Within HSE, In on Al's site near the interface of Al2O3 on As-terminated In0.5Ga0.5As(001) (0.2 Å into the amorphous Al2O3 from interface 1, the upper As-terminated (001) face of In0.5Ga0.5As against Al2O3, at a site bonded to 1 As + 4 O) (remark: one site in one model; one charge is only metastable; the glass itself may hold the carrier; includes a wider rearrangement of the stack; not converged with the cell's size; this method missed its lab check) is found to have a Fermi level position above the In$_{0.5}$Ga$_{0.5}$As VBM where the stable charge state changes between -1 and -2 of 0.60 eV, a (-1/-2) charge transition level below the CBM of In$_{0.5}$Ga$_{0.5}$As of -0.08 eV, an ε(-1/-2) − E$_{VBM}$, a-Al$_2$O$_3$ of 4.66 eV and a separation between the amorphous Al$_2$O$_3$ conduction-band edge and the -1/-2 trap level, E$_C$ − E$_t$ of 0.78 eV.